First-principles data

Compound; Space group; Case; Functional; E_strain [meV atom⁻¹]; avg. in-plane stress (+ = tension) [GPa]
cubic silver oxide; Pn-3m; +1.6% equibiaxial strain in (001), other strain components zero; DFT-LDA; 5.200; 2.957